r2SCAN on r2SCAN+rVV10 geometries predicts that a surface Al atom (bonded to 6 Ru and 4 Al, and to 2 C and Ru of the adsorbate; 0.1 Å below the adsorbate-free surface's top heavy atom) beside reacted tricarbonyl(2,3-dimethylbutadiene)ruthenium (split into C8H10O2Ru (on Al and Ru) and CO (on Ru)) on bare RuAl(110) surface (adsorbate coverage of 1.00 per nm²) (remark: other products may be lower) has a Bader charge of Al (ground state) of 2.05 e and a Bader charge of Al (with the core hole, counting its charge) of 0.74 e.
r2SCAN on r2SCAN+rVV10 geometries gives a surface Al atom (bonded to 3 O, and to C of the adsorbate; 0.5 Å above the adsorbate-free surface's top heavy atom) beside reacted ZrCp(NMe2)3 (split into C6H18N3Zr (on Al and O) and C5H5 (on Al)) on bare α-Al2O3(0001) (coverage 0.73 per nm²) (remark: other products may be lower) a Bader charge of Al (ground state) of 2.45 e and a Bader charge of Al (with the core hole, counting its charge) of 2.77 e.
r2SCAN on r2SCAN+rVV10 geometries predicts that a surface Al atom (bonded to 3 N, and to O of the adsorbate; 0.1 Å above the adsorbate-free surface's top heavy atom) beside the adsorbed product of the step MoO2Cl2 → MoO2Cl* + Cl* on bare AlN(10-10) (coverage 1.08 per nm²) (remark: the product may have lower forms) has a Bader charge of Al (ground state) of 2.43 e and a Bader charge of Al (with the core hole, counting its charge) of 2.76 e.
r2SCAN predicts that the point defect Al_W in tetragonal ditungsten nitride [I4₁/amd] has a Bader charge of Al of 2.00 e, a magnetic moment of Al of 0.0 μB, a relaxation volume of -1.1 Å³ and a shortest Al-N distance of 2.02 Å.
r2SCAN+rVV10 predicts that one Al atom on free-standing monolayer 1H-MoS2 with a vacancy of one Mo and all its six S neighbours (where it lands) has a Bader charge of Al of 0.34 e, a Hirshfeld moment of Al of 0.04 μB, a net spin moment of 1 μB and a shortest Al-Mo distance of 2.97 Å.
r2SCAN on r2SCAN+rVV10 geometries gives an Al atom (in C4H10Al; bonded to 2 C, and to 3 Co of the surface) of reacted AlEt3 (split into C4H10Al (on Co) and C2H5 (on Co)) on clean (0001) surface of cobalt (adsorbate coverage of 1.19 per nm²) (remark: other products may be lower) a Bader charge of Al (ground state) of 2.00 e, a Bader charge of Al (with the core hole, counting its charge) of 1.16 e and an adsorbate's gain of Bader electrons with the core hole (which overstates the charge transfer) of 1.57.
r2SCAN predicts that an added Al atom in a-HfSiO₄ (charge q = +3, average of all cells) (remark: a learned potential made the glass) has a Bader charge of Al (at the start of migration) of 2.59 e, a net spin moment (at the start of migration) of 0 μB, a distance from Al to its nearest atom (at the start of migration) of 1.77 Å and a strain energy of the glass (at the start of migration) of 6.74 eV.
r2SCAN predicts that an added Al atom in a-SiO₂ (total cell charge +1, mean over cells of the lowest-energy site) (remark: a learned potential made the glass) has a Bader charge of Al of 2.52 e and a net spin moment of 0 μB.
r2SCAN predicts that an Al atom (bonded to 4 O at 1.74 to 1.79 Å; 2.9 Å into the amorphous Al2O3 from the electrode's outer plane) in a stack of Pt(111)/a-Al₂O₃/Pt(111) (remark: one small model of the interface) has a Bader charge of Al (ground state) of 2.57 e and a gain of electrons on the atom with a core hole (in the bands within about 1 eV of the Fermi level) of 0.00.
r2SCAN predicts that an Al atom (bonded to 5 O at 1.76 to 2.13 Å; 4.0 Å into the amorphous Al2O3 from the electrode's outer plane) in a stack of amorphous Al₂O₃ capacitor with TiN(001) electrodes (remark: one small model of the interface; the stack has a lower, rebuilt form) has a Bader charge of Al (ground state) of 2.58 e and a gain of electrons on the atom with a core hole (in the bands within about 1 eV of the Fermi level) of 0.01.
r2SCAN predicts that an added Al atom in a-SiOCN (11% H) (total cell charge +3, mean over cells of the lowest-energy site) (remark: the glass is a bond-switching model) has a Bader charge of Al of 2.58 e and a net spin moment of 0 μB.
r2SCAN on r2SCAN+rVV10 geometries predicts that a surface Al atom (bonded to 6 Ni and 2 Al, and to F of the adsorbate; 0.1 Å above the adsorbate-free surface's top heavy atom) beside reacted CF2 (split into CF (on Al and Ni) and F (on Al)) on bare NiAl(110) surface (adsorbate coverage of 1.08 per nm²) (remark: other products may be lower) has a Bader charge of Al (ground state) of 1.75 e and a Bader charge of Al (with the core hole, counting its charge) of 0.39 e.